Computed values

Sr3SiO (space group Pnma), lanthanum-for-strontium substitution (La_{Sr}) by a hydrogen-like model (on r2SCAN+rVV10's band mass) (remark: a hydrogen-like estimate) → lanthanum donor binding energy 0.00 eV, deepest defect transition level, from the nearer of the VBM and CBM 0.00 eV